Within r²SCAN+rVV10, the band of the bend of OH bonded to Si (mixed with the Si-O stretch of OH bonded to Si; motion of the slab's own bonds; 2 modes per cell) at the reacting site before the step O-H* + Mo(NMe2)4 → O-Mo(NMe2)3* + HNMe2 on (101) surface of α-cristobalite SiO2 with 4.9 Q³ silanols/nm² (1.6 nm² supercell) (remark: not checked against measurements) is found to have an infrared intensity I⊥ (per cell, field perpendicular to the surface plane) of 2.2 km/mol.